Q: What does PBE give for Pt₈GeSi₇ (space group Pm, #6) (-2.4% biaxial strain in the (001) plane)?
A: The lattice parameter along the a axis is 5.879 Å, the b-axis lattice constant is 3.549 Å, the c-axis lattice parameter is 11.69 Å, the density is 12.46 g cm⁻³, the average distance from each atom to its closest neighbor is 2.437 Å and the shortest bond length from Si to its first coordination sphere is 2.406 Å.

Task: estimate the PBEsol result for AuGaSeTe (space group R3m, #160).
Answer: lattice parameter along the a axis 4.297 Å, c-axis lattice parameter 20.36 Å, density 7.242 g cm⁻³ and average distance from each atom to its closest neighbor 2.500 Å